- In<sub>2</sub>Ga<sub>2</sub>AlSb<sub>5</sub> [No. 160]: CAM-B3LYP+SOC calculated VBM–CBM gap 2.18 eV
- TaGaSeCl4 [C2], -1% uniaxial strain along [100]: LDA calculated VBM–CBM gap 1.62 eV